{"formula": "−1%-strained Ir/Ni1/Co2/Cu1/Au1 heterostructure", "xc": "spin-polarised PBEsol", "work function (WF) [eV]": 4.96}
{"formula": "MgO/NiO/MgO/Pd(100) under 2% tensile strain", "xc": "PBE+U", "work function (WF) [eV]": 3.36, "ordering energy E_order [meV]": 89.8, "overlayer stress [N/m]": -13.2, "work of separation [J/m²]": 0.743}
{"formula": "Ag(100)/NiO/MgO heterostructure under 0.3% compressive strain", "xc": "Our DFT code (PBE)", "work function (WF) [eV]": 3.52, "ordering energy E_order [meV]": 150, "overlayer stress [N/m]": 1.97, "work of separation [J/m²]": 0.842}
{"formula": "Ag(100)|ZnO|NiO|ZnO at +0.6% strain", "xc": "VASP (PBE+U)", "work function (WF) [eV]": 3.76, "ordering energy E_order [meV]": 51.6, "work of separation [J/m²]": 0.342}
{"formula": "MnO film on Mo(100) with a MgO buffer layer", "xc": "Our DFT code (r2SCAN)", "work function (WF) [eV]": 2.36, "ordering energy E_order [meV]": 17.9, "overlayer stress [N/m]": 4.94, "work of separation [J/m²]": 2.55}
{"formula": "Au(100)|NiO|MgO at −1% strain", "xc": "PBE+U", "work function (WF) [eV]": 3.45, "ordering energy E_order [meV]": 67.3, "overlayer stress [N/m]": -1.20, "work of separation [J/m²]": 0.318}
{"formula": "Ag(100)|NiO|NiO|NiO at +0.7% strain", "xc": "PBE+U", "work function (WF) [eV]": 3.63, "ordering energy E_order [meV]": 70.8, "overlayer stress [N/m]": -0.359, "work of separation [J/m²]": 0.485}
{"formula": "MgO/MnO/CaO/W(100) under 1% compressive strain", "xc": "VASP (PBE+U)", "work function (WF) [eV]": 2.37, "ordering energy E_order [meV]": 33.9, "overlayer stress [N/m]": -5.20, "work of separation [J/m²]": 1.86}
{"formula": "2% tensile-strained NiO/MnO/Ag(100) heterostructure", "xc": "VASP (PBE+U)", "work function (WF) [eV]": 4.19, "ordering energy E_order [meV]": 34.9, "work of separation [J/m²]": 0.448}
{"formula": "Ru/Co3/Cu2 stack", "xc": "Quantum ESPRESSO (ultrasoft)", "work function (WF) [eV]": 4.65, "work of separation of the capping layer [J/m²]": 3.77}
{"formula": "Pd(100)|NiO|NiO at +2% strain", "xc": "Our DFT code (r2SCAN)", "work function (WF) [eV]": 3.82, "ordering energy E_order [meV]": 106, "overlayer stress [N/m]": -3.33, "work of separation [J/m²]": 1.37}